DD-r2SCAN gives C on O's site next to C on O's site in HfO2 in Pca21 (in its lowest form at each charge) (remark: not checked against measurements) a charge-state +1 relaxation volume, Fermi level pinned to the valence band edge of 7.3 Å^3 and a defect relaxation volume in charge state +1 at EF = E_CBM of 9.1 Å^3. PBEsol gives Ge_Ti in rock-salt TiC in Fm-3m (remark: not checked against measurements) a relaxation volume ΔV_rel of 0.8 Å^3, a formation energy sensitivity to equibiaxial tensile strain in the (001) plane, ∂E_form/∂ε of -21 meV/% and a strain derivative of the defect formation energy under uniaxial tension along [100] of -9 meV/%.